Computed values

formula, case, functional, remark, result
bare (110) face of tungsten, "bis(tert-butylimido)bis(dimethylamido)molybdenum adsorbed on a full inhibitor layer of acetylacetone (enol) (bound by Hacac → C5H7O2* + ½ H2; 2.7 per nm²), surface cell area 1.48 nm²", rev-vdW-DF2//r2SCAN+rVV10, not checked against measurements, E_ads of the molecule (negative = bound) -0.73 eV
the gas-phase dissociation CH2FCF2⁺ → CH2=CF2 + F⁺, "parent molecule: 1,1,2-trifluoroethyl radical", ωB97M-V//ωB97X-D3(BJ), not checked against measurements, dissociation energy at 0 K 11.19 eV
neutral Ge atom interacting with a neutral Ta atom in vacuum, "state: lowest found, energy reference: free atoms", scalar-relativistic LDA, not checked against measurements, V(r = 0.35 Å) 8095.2 eV; V(r = 0.4 Å) 5471.1 eV; V(r = 0.45 Å) 3833.4 eV; V(r = 0.5 Å) 2754.3 eV; V(r = 0.6 Å) 1460.3 eV; V(r = 0.7 Å) 797.1 eV
gaseous SiPhCl, name: chloro(phenyl)silicon, ωB97M-V//ωB97X-D3(BJ), not checked against measurements, adiabatic IP 8.25 eV
gaseous MoCp(OH)2, name: (cyclopentadienyl)dihydroxomolybdenum, ωB97X-D3(BJ), a ground state's spin is unsure, zero-point energy E_ZP 3.004 eV
gaseous W(CO)3(PH3), name: tricarbonyl(phosphine)tungsten, ωB97M-V//ωB97X-D3(BJ), not checked against measurements; far from the other functionals, adiabatic IP 7.23 eV
decomposition of chemisorbed or physisorbed NHCH₂CH₂N to surface-bound NCH₂CH₂N and H on Al/Ni-terminated NiAl(110), -, rev-vdW-DF2, this method missed its lab check, "forward barrier E_a,fwd, referenced to the adsorbed reactant 1.02 eV"
Ag(111) (clean surface), "ordered monolayer of the thiol C12H10S (R-SH → RS* + ½ H2, R = biphenyl-4-yl), packing density 4.63 molecules/nm², 2 per supercell", r2SCAN+rVV10 on rev-vdW-DF2 geometries, not checked against measurements; without the metal adatoms that real thiolates bind, SAM formation energy per molecule vs the unfunctionalized surface and gas-phase precursor (negative if exothermic) -1.56 eV
Cu atom inserted into amorphous Cu₅₀Zr₅₀, "relaxed from the largest voids, site-averaged", RPBE on r2SCAN geometries, not checked against measurements; a learned potential made the glass, heat of solution relative to bulk Cu 0.05 eV
amorphous InGaZnO4, "Zn atom (bonded to 4 O at 1.91 to 2.07 Å), defect-free, quenched sample 8", DFT-r2SCAN, such values missed their lab check; a learned potential made the glass, ⁶⁷Zn C_Q 32.9 MHz; electric field gradient asymmetry parameter 0.21
zinc-blende GaAs, "P-on-Ga substitution, charge +1, spin 1/2, about C3v symmetry, nucleus: Ga with 4 As at 2.44 to 2.49 Å, 2.49 Å from the atom with the most spin, mean of 3 alike", PBEsol on HSE06 geometries, -, ∫(ρ↑ − ρ↓) dV over the atom's Voronoi cell 0.005 electrons
Ti(CH₃)Cl₃* dissociation to TiCl₃* and CH₃* on the silicon-terminated (021) surface of C49-phase TiSi₂ (a < c < b setting), -, rev-vdW-DF2, DFT didn't follow the whole path, "breaking Ti-C bond distance at the TS 2.20 angstrom; ν_imag of the transition state (magnitude, slab frozen) 326 cm⁻¹; Bader charge on the adsorbate in the transition state (net) -0.30 e; ZPE correction to E_a,fwd -0.02 eV"
interstitial H near the interface of monoclinic HfO2(001) on amorphous SiO2, "3.2 Å into the amorphous SiO2 from interface 2, bonded to 1 O at charge +1, bonded to 1 Si at charge -1", DFT-HSE06, one site in one model; a metastable level; its depth differs with its charge; this method missed its lab check; includes rebonding, "vertical level above the valence band of monoclinic HfO₂, charge -1 to 0 0.69 eV; E_rel (q: -1 → 0, after the vertical transition) 2.70 eV; mass-weighted displacement ΔQ between charge states 0 and -1 9.7 amu^½ Å"
Ga vacancy near the interface of Al2O3 on GaN(0001), "0.8 Å deep in GaN from interface 1, the Ga-polar (0001) face of GaN in contact with Al₂O₃, coordinated by 3 N and 1 O", DFT-r2SCAN, one site in one model; a metastable level in HSE06; a broken-symmetry spin state; the same calculation in HSE06 missed its lab check, "trap energy E_T − E_V for the 0/-1 transition, with respect to the GaN valence band 0.56 eV"
gaseous TaMeCl, name: chloro(methyl)tantalum, PBE0-D3(BJ)//ωB97X-D3(BJ), "the doublet is spin-contaminated, so the true gap may differ much; a ground state's spin is unsure", doublet-state electronic energy with respect to the quartet state 0.14 eV
"O₂/α-cristobalite SiO₂(101), single-silanol density 4.9 nm⁻²", molecularly adsorbed at 0.61 per nm², r2SCAN+rVV10, -, net Bader charge of the adsorbate -0.01 e; vacuum energy level shift on adsorption -0.02 eV; size of the Hirshfeld-partitioned spin moment on the adsorbed species 1.98 μB